DFT results

* YSi2 (yttrium disilicide) (space group P6/mmm), (10-11) facet, slab thickness = 10.4 Å: HSE06 (remark: doubtful: it includes the strain energy of another functional's geometry) surface energy 0.6 J/m2
* MgZrAg (101) surface (space group P4/nmm), slab thickness = 12.6 Å: r²SCAN+SOC (remark: doubtful: it includes the strain energy of another functional's geometry) surface energy 1.5 J/m2
* Ag2Al (space group C2/m), (100) surface, 9.9 Å film: r2SCAN surface energy 1.1 J/m2
* Pt3In2Sb (010) surface (space group Cmcm), slab thickness = 7.1 Å: PET-MAD-S 1.6 (machine-learned potential) surface energy 1.0 J/m2
* ScNbB3 (001) surface (space group Cmcm), slab thickness = 6.2 Å: HSE06 (remark: doubtful: it includes the strain energy of another functional's geometry) surface energy 3.5 J/m2
* ZrWMoN2 (space group Cc), (010) surface, 7.8 Å film: TM (remark: doubtful: it includes the strain energy of another functional's geometry) surface energy 2.8 J/m2
* AgCu2GaS4 (110) surface (space group Pmn2_1), slab thickness = 9.7 Å: GAM (remark: doubtful: it includes the strain energy of another functional's geometry) surface energy 0.2 J/m2
* AuIn (space group Cmcm), (001) surface, 12.8 Å film: PET-OMat-S (machine-learned potential) surface energy 0.6 J/m2
* MnNiN2 (110) surface (space group I-42d), slab thickness = 4.5 Å: r²SCAN+rVV10 surface energy 1.8 J/m2
* MgSO4 (magnesium sulfate) (space group I4_1/amd), (110) facet, slab thickness = 11.6 Å: MACE-MPA-0+D3(BJ) (machine-learned potential) surface energy 0.7 J/m2
* Ta4W5 (10-10) surface (space group P-3m1), slab thickness = 7.8 Å: EAM (force field) surface energy 2.7 J/m2
* Cs2RuCl6 (space group Fm-3m), (110) surface, 7.2 Å film: SevenNet-l3i5 (machine-learned potential) surface energy 0.1 J/m2